DFT results

When AgPt2Ca2 [Immm] is calculated with r2SCAN, the magnetic moment is 0.00 μ_B/atom.